First-principles data

crystal, case, theory, remark, "Ea(molecular desorption, 250 °C) in the Arrhenius rate law [eV]", "lg(k_des/s⁻¹), molecular desorption, T = 150 °C", "lg(k_des/s⁻¹), molecular desorption, T = 250 °C", "lg(k_des/s⁻¹), molecular desorption, T = 350 °C", "lg(k_des/s⁻¹), molecular desorption, T = 450 °C"
bare (100) face of TiN, "benzaldehyde adsorbed, surface cell area 1.16 nm²", transition-state theory on rev-vdW-DF2//r2SCAN+rVV10, not checked against measurements, 1.84, -2.8, 1.4, 4.2, 6.3